Computed values

We ran r²SCAN with spin-orbit coupling on K2O3PbSn (R3m, No. 160) and found that its valley splitting of the valence edge in r2SCAN is 0.000 meV.
We ran r²SCAN with spin-orbit coupling on Li2NaSb (Fm-3m, No. 225) and found that its valley splitting of the valence edge in r2SCAN is 0.000 meV.